Simulation summary

As1 Ca1 P1 Sr1 Zn1 in Cmc21, No. 36 | r²SCAN | frequency of the strongest Raman-active phonon: 247 cm^-1 | strongest Raman peak area as % of total spectral area: 15 | scattering efficiency of the strongest Raman line: 350 ×10⁻⁹ per cm per sr | Raman efficiency (total): 2400 ×10⁻⁹ per cm per sr | Tr(ε_∞)/3: 8.68
ReBr3 (rhenium tribromide) in R-3m, No. 166 | r2SCAN+rVV10 and r2SCAN | frequency of the strongest Raman-active phonon: 119 cm^-1 | strongest Raman peak area as % of total spectral area: 21 | scattering efficiency of the strongest Raman line: 960 ×10⁻⁹ per cm per sr | Raman efficiency (total): 4600 ×10⁻⁹ per cm per sr | Tr(ε_∞)/3: 4.97
Sn2(PO4)Cl (tin(II) chloride phosphate) in Ama2, No. 40 | r²SCAN | frequency of the strongest Raman-active phonon: 60 cm^-1 | strongest Raman peak area as % of total spectral area: 44 | scattering efficiency of the strongest Raman line: 650 ×10⁻⁹ per cm per sr | Raman efficiency (total): 1500 ×10⁻⁹ per cm per sr | Tr(ε_∞)/3: 4.10
BaAlGeH in P3m1 | r²SCAN | frequency of the strongest Raman-active phonon: 227 cm^-1 | strongest Raman peak area as % of total spectral area: 38 | scattering efficiency of the strongest Raman line: 5600 ×10⁻⁹ per cm per sr | Raman efficiency (total): 15000 ×10⁻⁹ per cm per sr | Tr(ε_∞)/3: 12.33
Ca1 O2 Zn1 in Pnma, No. 62 | r²SCAN | frequency of the strongest Raman-active phonon: 432 cm^-1 | strongest Raman peak area as % of total spectral area: 33 | scattering efficiency of the strongest Raman line: 77 ×10⁻⁹ per cm per sr | Raman efficiency (total): 230 ×10⁻⁹ per cm per sr | Tr(ε_∞)/3: 4.02
Cd1 Ga4 P4 S1 in R3m, No. 160 | r²SCAN | frequency of the strongest Raman-active phonon: 355 cm^-1 | strongest Raman peak area as % of total spectral area: 18 | scattering efficiency of the strongest Raman line: 180 ×10⁻⁹ per cm per sr | Raman efficiency (total): 960 ×10⁻⁹ per cm per sr | Tr(ε_∞)/3: 8.62
MoO3 (molybdenum trioxide) in Pc, No. 7 | r2SCAN+rVV10 and r2SCAN | frequency of the strongest Raman-active phonon: 796 cm^-1 | strongest Raman peak area as % of total spectral area: 16 | scattering efficiency of the strongest Raman line: 2900 ×10⁻⁹ per cm per sr | Raman efficiency (total): 18000 ×10⁻⁹ per cm per sr | Tr(ε_∞)/3: 5.48; vs experiment: MoO3 (Pnma): electronic permittivity 5.31
Heusler YAu2In in Fm-3m | r²SCAN | frequency of the strongest Raman-active phonon: 65 cm^-1
N3 Y1 Zn3 in P63/mmc, No. 194 | r²SCAN | frequency of the strongest Raman-active phonon: 504 cm^-1 | strongest Raman peak area as % of total spectral area: 60 | scattering efficiency of the strongest Raman line: 1100 ×10⁻⁹ per cm per sr | Raman efficiency (total): 1800 ×10⁻⁹ per cm per sr | Tr(ε_∞)/3: 7.42
Br3 Cs1 Hg1 in P3121, No. 152 | r2SCAN+rVV10 and r2SCAN | frequency of the strongest Raman-active phonon: 141 cm^-1 | strongest Raman peak area as % of total spectral area: 68 | scattering efficiency of the strongest Raman line: 5000 ×10⁻⁹ per cm per sr | Raman efficiency (total): 7400 ×10⁻⁹ per cm per sr | Tr(ε_∞)/3: 3.99
Al1 As1 S1 Zn1 in R3m, No. 160 | r²SCAN | frequency of the strongest Raman-active phonon: 226 cm^-1 | strongest Raman peak area as % of total spectral area: 32 | scattering efficiency of the strongest Raman line: 200 ×10⁻⁹ per cm per sr | Raman efficiency (total): 640 ×10⁻⁹ per cm per sr | Tr(ε_∞)/3: 6.76
BaS2 in C2/c | r2SCAN+rVV10 and r2SCAN | frequency of the strongest Raman-active phonon: 471 cm^-1 | strongest Raman peak area as % of total spectral area: 51 | scattering efficiency of the strongest Raman line: 3400 ×10⁻⁹ per cm per sr | Raman efficiency (total): 6700 ×10⁻⁹ per cm per sr | Tr(ε_∞)/3: 4.71
CdCl2 (cadmium chloride) in R-3m, No. 166 | r2SCAN+rVV10 and r2SCAN | frequency of the strongest Raman-active phonon: 233 cm^-1 | strongest Raman peak area as % of total spectral area: 69 | scattering efficiency of the strongest Raman line: 270 ×10⁻⁹ per cm per sr | Raman efficiency (total): 390 ×10⁻⁹ per cm per sr | Tr(ε_∞)/3: 3.28
Mo2 O7 Zn1 in P21, No. 4 | r²SCAN | frequency of the strongest Raman-active phonon: 953 cm^-1 | strongest Raman peak area as % of total spectral area: 16 | scattering efficiency of the strongest Raman line: 190 ×10⁻⁹ per cm per sr | Raman efficiency (total): 1200 ×10⁻⁹ per cm per sr | Tr(ε_∞)/3: 3.56
KYP4O12 (potassium yttrium polyphosphate) in P21, No. 4 | r²SCAN | frequency of the strongest Raman-active phonon: 1183 cm^-1 | strongest Raman peak area as % of total spectral area: 21 | scattering efficiency of the strongest Raman line: 39 ×10⁻⁹ per cm per sr | Raman efficiency (total): 180 ×10⁻⁹ per cm per sr | Tr(ε_∞)/3: 2.58
stannite CuZn2GaSe4 | r²SCAN | frequency of the strongest Raman-active phonon: 180 cm^-1 | strongest Raman peak area as % of total spectral area: 53 | scattering efficiency of the strongest Raman line: 3800 ×10⁻⁹ per cm per sr | Raman efficiency (total): 7200 ×10⁻⁹ per cm per sr | Tr(ε_∞)/3: 7.67
B6 O12 Se1 Zn4 in I-43m, No. 217 | r²SCAN | frequency of the strongest Raman-active phonon: 183 cm^-1 | strongest Raman peak area as % of total spectral area: 29 | scattering efficiency of the strongest Raman line: 13 ×10⁻⁹ per cm per sr | Raman efficiency (total): 45 ×10⁻⁹ per cm per sr | Tr(ε_∞)/3: 3.35
HgBeTe2 in P-4m2 | r2SCAN+rVV10 and r2SCAN | frequency of the strongest Raman-active phonon: 145 cm^-1 | strongest Raman peak area as % of total spectral area: 80 | scattering efficiency of the strongest Raman line: 6700 ×10⁻⁹ per cm per sr | Raman efficiency (total): 8400 ×10⁻⁹ per cm per sr | Tr(ε_∞)/3: 9.57
O1 Sr1 Te1 Zn1 in P63mc, No. 186 | r²SCAN | frequency of the strongest Raman-active phonon: 155 cm^-1 | strongest Raman peak area as % of total spectral area: 27 | scattering efficiency of the strongest Raman line: 140 ×10⁻⁹ per cm per sr | Raman efficiency (total): 540 ×10⁻⁹ per cm per sr | Tr(ε_∞)/3: 5.45
α-tin in Fd-3m, No. 227 | r²SCAN | frequency of the strongest Raman-active phonon: 188 cm^-1
Ca1 O7 Ti2 Zn2 in Imm2, No. 44 | r²SCAN | frequency of the strongest Raman-active phonon: 714 cm^-1 | strongest Raman peak area as % of total spectral area: 11 | scattering efficiency of the strongest Raman line: 110 ×10⁻⁹ per cm per sr | Raman efficiency (total): 960 ×10⁻⁹ per cm per sr | Tr(ε_∞)/3: 4.51
MgF2 (magnesium fluoride) in Pa-3, No. 205 | r²SCAN | frequency of the strongest Raman-active phonon: 197 cm^-1 | strongest Raman peak area as % of total spectral area: 44 | scattering efficiency of the strongest Raman line: 0.42 ×10⁻⁹ per cm per sr | Raman efficiency (total): 0.95 ×10⁻⁹ per cm per sr | Tr(ε_∞)/3: 2.05; vs experiment: MgF2 (rutile, P42/mnm): electronic permittivity 1.91
Mg2 P2 Se6 in R-3, No. 148 | r2SCAN+rVV10 and r2SCAN | frequency of the strongest Raman-active phonon: 221 cm^-1 | strongest Raman peak area as % of total spectral area: 45 | scattering efficiency of the strongest Raman line: 3500 ×10⁻⁹ per cm per sr | Raman efficiency (total): 7700 ×10⁻⁹ per cm per sr | Tr(ε_∞)/3: 6.04
N2 Sn1 Sr1 in I-42d, No. 122 | r²SCAN | frequency of the strongest Raman-active phonon: 492 cm^-1 | strongest Raman peak area as % of total spectral area: 56 | scattering efficiency of the strongest Raman line: 640 ×10⁻⁹ per cm per sr | Raman efficiency (total): 1100 ×10⁻⁹ per cm per sr | Tr(ε_∞)/3: 5.85
As2 Se2 Te1 in R3m, No. 160 | r2SCAN+rVV10 and r2SCAN | frequency of the strongest Raman-active phonon: 147 cm^-1 | strongest Raman peak area as % of total spectral area: 61 | scattering efficiency of the strongest Raman line: 1.2e+06 ×10⁻⁹ per cm per sr | Raman efficiency (total): 2e+06 ×10⁻⁹ per cm per sr | Tr(ε_∞)/3: 31.42
Al3 Cl1 K4 O12 Si3 in P-43n, No. 218 | r²SCAN | frequency of the strongest Raman-active phonon: 410 cm^-1 | strongest Raman peak area as % of total spectral area: 29 | scattering efficiency of the strongest Raman line: 6.0 ×10⁻⁹ per cm per sr | Raman efficiency (total): 21 ×10⁻⁹ per cm per sr | Tr(ε_∞)/3: 2.20
MgMoN2 in P63/mmc | r²SCAN | frequency of the strongest Raman-active phonon: 575 cm^-1 | strongest Raman peak area as % of total spectral area: 86 | scattering efficiency of the strongest Raman line: 4400 ×10⁻⁹ per cm per sr | Raman efficiency (total): 5100 ×10⁻⁹ per cm per sr | Tr(ε_∞)/3: 11.16
Bi1 In3 O8 Sr2 in R3m, No. 160 | r²SCAN | frequency of the strongest Raman-active phonon: 312 cm^-1 | strongest Raman peak area as % of total spectral area: 22 | scattering efficiency of the strongest Raman line: 200 ×10⁻⁹ per cm per sr | Raman efficiency (total): 900 ×10⁻⁹ per cm per sr | Tr(ε_∞)/3: 4.14
B6 Ba1 F2 O24 Si3 Y6 in P3m1, No. 156 | r²SCAN | frequency of the strongest Raman-active phonon: 435 cm^-1 | strongest Raman peak area as % of total spectral area: 11 | scattering efficiency of the strongest Raman line: 12 ×10⁻⁹ per cm per sr | Raman efficiency (total): 110 ×10⁻⁹ per cm per sr | Tr(ε_∞)/3: 3.19
Ba2S3 in I41md | r2SCAN+rVV10 and r2SCAN | frequency of the strongest Raman-active phonon: 478 cm^-1 | strongest Raman peak area as % of total spectral area: 27 | scattering efficiency of the strongest Raman line: 160 ×10⁻⁹ per cm per sr | Raman efficiency (total): 610 ×10⁻⁹ per cm per sr | Tr(ε_∞)/3: 4.90
CaYAl3O7 in Cmm2 | r²SCAN | frequency of the strongest Raman-active phonon: 631 cm^-1 | strongest Raman peak area as % of total spectral area: 12 | scattering efficiency of the strongest Raman line: 13 ×10⁻⁹ per cm per sr | Raman efficiency (total): 100 ×10⁻⁹ per cm per sr | Tr(ε_∞)/3: 3.07
MgS (magnesium sulfide) in R3m, No. 160 | r²SCAN | frequency of the strongest Raman-active phonon: 329 cm^-1 | strongest Raman peak area as % of total spectral area: 34 | scattering efficiency of the strongest Raman line: 9.9 ×10⁻⁹ per cm per sr | Raman efficiency (total): 29 ×10⁻⁹ per cm per sr | Tr(ε_∞)/3: 3.76; vs experiment: MgS (rock-salt, Fm-3m): electronic permittivity 5.11